{"compound": "ReK2Br4Cl2", "space_group": "C2/m", "method": "r²SCAN+rVV10", "conduction-band density-of-states effective mass [m_0]": 3.5, "electron effective density of states (Nc) at 300 K [cm^-3]": 1.7e+20, "energy distance to the next-lowest conduction band with the same spin orientation [eV]": 0.03, "hole mass [m_0]": 2.0, "hole DOS mass mdh [m_0]": 2.8, "effective density of states in the valence band at 300 K [cm^-3]": 1.2e+20}